Formula; Symmetry; Theory; Result
Ni2Fe3TiP6O24; R3; HSE; computed energy band gap 0.00 eV
PuAgCsCl6; P-31c; r²SCAN+rVV10; ab-plane effective electron mass 40 mₑ
InNaPo2; I4/mcm; HSE; computed energy band gap 0.78 eV
CoFeB; Pnma; r²SCAN; "volume scaling exponent of the magnetic moment 0.76; bulk modulus 244 GPa"
Rh2Na3KO6; C2/m; r²SCAN; net spin moment 0.00 μB per atom
IrTa2B2; Immm; r²SCAN; "unscreened Drude plasma frequency ħω_p 4.56 eV; lowest principal unscreened plasma frequency 3.88 eV; opaque-surface solar absorptance α_sol 41 %; visible transmittance T_vis at a film thickness of 10 nm 20 %; spectral width of the indefinite-permittivity range 0.00 eV; mean imaginary dielectric constant ε₂ due to interband transitions at wavelengths of 800 to 2500 nm 42"
thallium mononitrate-III; Pnma; r²SCAN; "⟨q_Bader⟩(Tl) 0.88 e; ⟨q_Bader⟩(N) 0.89 e; ⟨q_Bader⟩(O) -0.59 e"
C7H4CuN4O3; P-1; r²SCAN+rVV10; "⟨q_Bader⟩(Cu) 1.31 e; ⟨q_Bader⟩(C) 0.74 e; ⟨q_Bader⟩(O) -1.22 e; ⟨q_Bader⟩(N) -1.35 e; ⟨q_Bader⟩(H) 0.64 e"